First-principles data

Compound	Space group	Method	Result
La3RuIn	P-1	DFT (r2SCAN)	E_f -0.44 eV per atom
ScRu2Sn	P4/mmm	DFT (r2SCAN)	Vzz(Sc) 0.68 ×10²¹ V/m²; asymmetry parameter of the electric field gradient at Sc 0.00; Sc quadrupolar coupling magnitude 3.64 MHz; highest Sc NQR frequency 0.779 MHz; Vzz(Ru) -3.58 ×10²¹ V/m²; asymmetry parameter of the electric field gradient at Ru 0.00
LaYCo	P2_1/m	DFT (r2SCAN)	hyperbolic spectral bandwidth Δ(ħω) 0.00 eV; mean imaginary part of the interband dielectric function from 800 to 2500 nm 33
Pt5Cu3	Cmmm	DFT (r2SCAN)	electronic DOS at the Fermi energy 0.76 per eV per atom
C12H9BrClN3O4	P-1	r²SCAN+rVV10	energy above the convex hull 363 meV per atom; energy of cohesion 4.94 eV per atom; density 1.88 g/cm³
Pa(SeO3)2F	C2/c	DFT (r2SCAN)	mean atomic volume 16.4 Å³ per atom
scandium oxyiodide	C2/m	hybrid DFT (HSE06)	calculated E_gap 3.09 eV
wurtz-stannite AgCd2GaS4	-	DFT (r2SCAN)	Pugh ratio (K/G) 3.37; longitudinal acoustic velocity 4.32 km/s; speed of sound (transverse waves) 1.99 km/s; average acoustic velocity 2.24 km/s; θ_Debye 233 K; minimum lattice thermal conductivity 0.56 W m⁻¹ K⁻¹